First-principles data

compound  space group  functional  result
Cu3TaTe2S2  Cmm2  r2SCAN+rVV10  highest principal lattice thermal conductivity (LTC) at 300 K from an r2SCAN phonon BTE calculation 5.79 W/(m K)
nickel(II) metavanadate  P-1  harmonic phonons in HSE06 (as a correction to r2SCAN's, with PBEsol+U's Born charges)  first moment of the normalized HSE06 phonon DOS 418 cm⁻¹; vibrational zero-point energy (ZPE) with the HSE06 hybrid functional 77.7 meV/atom; minimum phonon frequency over cell-doubling q-points from HSE06 (negative values denote imaginary frequencies) 56 cm⁻¹; highest HSE06 phonon frequency 1086 cm⁻¹; per-axis RMS thermal displacement of O atoms at 0 K from HSE06 0.0571 Å; HSE06-calculated mean force constant of the oxygen sublattice 267 N/m
Sr₄CaAl₉  R-3m  r²SCAN  ΔE_f -0.28 eV/atom
CdIn₂GeAs₄  I-42m  Boltzmann equation in r2SCAN+rVV10  Wigner coherence term as a fraction of the total lattice thermal conductivity at 300 K (r2SCAN, Boltzmann transport) 0.87 %; lattice thermal conductivity anisotropy ratio κ_max/κ_min at 300 K (BTE, r2SCAN) 1.08; smallest principal value of the lattice thermal conductivity tensor at 300 K from the Boltzmann transport equation with r²SCAN 9.30 W/(m K); ⟨Γ/ω⟩ (phonon BTE, r2SCAN, 300 K) 1.13 %; isotropically averaged lattice contribution to the thermal conductivity at 300 K (vdW-corrected r2SCAN) 9.78 W/(m K)